DFT results

Compound & Space group & Case & Functional & Remark & Result \\
\hline
bixbyite In$_2$O$_3$ & Ia-3 & N in an interstitial position, defect charge +3, C2 point symmetry & HSE06 at r²SCAN's lattice & - & average distance between the defect N atom and 2 neighboring O atoms 1.246 Å \\
cubic Y$_2$O$_3$ & - & complex of a Ge-for-Y substitution and a N-for-O substitution, defect charge +4, C1 point symmetry & PBEsol at r²SCAN's lattice & - & average distance between the defect N atom and 2 neighboring O atoms 1.454 Å \\
monoclinic ZrO$_2$ & P2$_1$/c & N-for-O substitution, C1-symmetric defect at the 3-fold O site, q = +4 & RPBE at r²SCAN's lattice & - & average distance between the defect N atom and 2 neighboring O atoms 1.371 Å \\
ZnGaInO$_4$ & P2/m & complex of a N-for-O substitution and an In vacancy, C1-symmetry configuration with q = +4, row-wise Ga–Zn order & r2SCAN meta-GGA & the structure may be metastable in r2SCAN & average distance between the defect N atom and 2 neighboring O atoms 1.233 Å; total spin magnetic moment 0 μ_B \\
monoclinic HfO2 & P21/c & In on Hf's site next to N on O's site, charge +4, at a 3-fold site of O, C1 symmetry & HSE06 at r²SCAN's lattice & the structure may be metastable in r2SCAN & average distance between the defect N atom and 2 neighboring O atoms 1.247 Å \\
HfZrO4 & Pc & Ga on Hf's site next to N on O's site, polar orthorhombic phase, Hf and Zr in alternate (001) planes, charge +2, at a 4-fold site of O, C1 symmetry & PBEsol at r²SCAN's lattice & - & average distance between the defect N atom and 2 neighboring O atoms 1.442 Å \\